Simulation summary

| Compound | Symmetry | Functional | Result |
|---|---|---|---|
| tetragonal FeK₂CsH₆ | I4/mmm | r2SCAN | m_h (∥ ab) 43 mₑ |
| Bi2Sn3Se6 | R-3m | r2SCAN+rVV10 | m_h (∥ ab) 0.35 mₑ; hole mass parallel to the c-axis 0.34 mₑ |